First-principles data

Crystal  Symmetry  Method  E_form [eV per atom]
InPt₂La  Amm2, #38  r2SCAN  -1.00
Ca2SeF2  I4/mmm  r2SCAN  -3.41
Ga₅CrTi₆  Immm, #71  r2SCAN  -0.43
GeSi  C2/m  r2SCAN  0.05
HgSr₂P₂  Cmc2₁, #36  r2SCAN+rVV10  -1.01
Fr3TlAs  Cmcm  r2SCAN+rVV10  -0.32
Pu₂Cs₂O₇  C2/m, #12  r2SCAN  -2.60
BaSbF  P2₁/m, #11  r2SCAN+rVV10  -2.49
Ni₃S₈  R3̄, #148  r2SCAN  -0.30
Cu₆Ni₅  C2/m, #12  r2SCAN  0.05
SrMg2InSn2  P-3m1  r2SCAN  -0.36
K2Cu2HfS4  C2/m  r2SCAN  -1.28
Pt₈RhV₂  C2/m, #12  r2SCAN  -0.37
GaInZnTe₂S₂  C2, #5  r2SCAN+rVV10  -0.62
PuK₂Rb₂O₆  C2/m, #12  r2SCAN  -1.98
Sn₂Au₄AgBa  R3̄m, #166  r2SCAN  -0.34